Pd2Zn3Al2 (C2/m), (100) surface, 8.7 Å film; DFT-PBEsol; surface energy σ 1.57 J/m2
mercury zinc sulfide (HgZnS₂) (Cm), (010) surface, d_slab = 5.9 Å; DFT-r2SCAN; surface energy σ 0.40 J/m2
indium gallium antimonide (In₂GaSb₃) (Imm2), (010) surface, d_slab = 20.3 Å; DFT-PBEsol; surface energy σ 0.47 J/m2
beryllium silver tin telluride (BeAg₂SnTe₄) (I4̄2m), (100) surface, d_slab = 6.1 Å; PET-MAD-S 1.6 (machine-learned potential); surface energy σ 0.49 J/m2